RuNb2N3 (No. 139); MACE-MPA-0 (machine-learned potential) (remark: doubtful: it relaxed to a cell whose proportions differ from the given one's by over 8%); bulk modulus: 350 GPa